DFT results

We ran PW6B95-D3(BJ)//ωB97X-D3(BJ) on the gas-phase oxidative addition NbCp(CO)3 + HCl → NbHCpCl(CO)3 (remark: the same calculation in ωB97M-V missed its lab check on transition metals' reaction enthalpies) and found that its enthalpy change of the reaction at 298 K is -160.5 kJ mol⁻¹.